Calculated properties

InGaZnO4 (space group R3m), +0.5% biaxial strain in the (10-10) plane by PBEsol+D3 (remark: doubtful) → hole mass (harmonic mean over directions) 1.130 m_e
Ba3SSe2 (space group Immm), +4.5% [001]/[100] shear strain by GLLB-SC → hole mass (harmonic mean over directions) 0.614 m_e
C18H16Cl2N4Pd (space group P-1), under 0.5 GPa pressure by LDA (remark: doubtful) → hole mass (harmonic mean over directions) 6.790 m_e
K3AsP2 (space group C2/c) by r2SCAN (remark: doubtful) → hole mass (harmonic mean over directions) 2.456 m_e
C6H6S6 (space group P21/c), +2.4% [010] uniaxial strain, lateral dimensions fixed by r2SCAN+D4 → hole mass (harmonic mean over directions) 3.609 m_e
Ge2C3 (space group C2/m) by MS0 → hole mass (harmonic mean over directions) 0.269 m_e, median energy of the optical transitions 6.040 eV
SrCa2Ga4O9 (space group R32), on the lattice of SrCa2In4O9 by PBEsol → hole mass (harmonic mean over directions) 2.246 m_e
AsSnPS6 (space group R3) by LAK → hole mass (harmonic mean over directions) 0.521 m_e
Ca5MgTe5S (space group Cm), biaxially strained by +1.5% in the (100) plane by AM05 → hole mass (harmonic mean over directions) 0.365 m_e
CdZn5STe3Se2 (space group Pm), lattice parameters set to MgZn5STe3Se2 values by PBEsol → hole mass (harmonic mean over directions) 0.221 m_e
MnGeO2 (space group Cmc21), (010) biaxial strain, ε∥ = +2%, ε⊥ = 0 by rev-vdW-DF2 (remark: doubtful) → hole mass (harmonic mean over directions) 1.806 m_e
TaNbN2 (space group Imm2), biaxially strained by -1% in the (001) plane by WC (remark: doubtful) → hole mass (harmonic mean over directions) 0.787 m_e
Cs3NbO4 (space group Imm2) by mBJ (remark: doubtful) → hole mass (harmonic mean over directions) 7.321 m_e
Mo3S3SeTe2 (space group Cm) by r2SCAN+D3(BJ) → hole mass (harmonic mean over directions) 0.976 m_e
K2CdSiTe4 (space group Fmm2), biaxially strained by +2.25% in the (010) plane by r2SCAN+rVV10 → hole mass (harmonic mean over directions) 0.632 m_e, energy relative to the unstrained cell 5.046 meV/atom, mean in-plane stress, positive in tension 1.065 GPa
Sn2H2Cl4 (space group P21/c) by LDA → hole mass (harmonic mean over directions) 2.097 m_e
Ba2Bi2O5 (space group P21/c), +0.75% [010] uniaxial strain by PBEsol → hole mass (harmonic mean over directions) 1.355 m_e, energy relative to the unstrained cell 0.251 meV/atom, uniaxial stress, positive in tension 0.577 GPa
C4H11NO2 (space group P21/c), at 1.5 GPa by LDA → hole mass (harmonic mean over directions) 1.401 m_e
C6H4BrNO (space group P21), under 4 GPa pressure by r2SCAN+D4 → hole mass (harmonic mean over directions) 3.258 m_e
C3H12AlN (space group R3m) by HSE06 (remark: doubtful) → hole mass (harmonic mean over directions) 3.431 m_e
Kr (space group Fm-3m), at 8 GPa by mBEEF (remark: doubtful) → hole mass (harmonic mean over directions) 1.087 m_e
C2H4O2SSe (space group Pc), at 6 GPa by rev-vdW-DF2 → hole mass (harmonic mean over directions) 1.136 m_e
La6MoO12 (space group R-3) by PBEsol (remark: doubtful) → hole mass (harmonic mean over directions) 2.776 m_e
CsYCl2Br2 (space group R3m) by PBEsol → hole mass (harmonic mean over directions) 1.434 m_e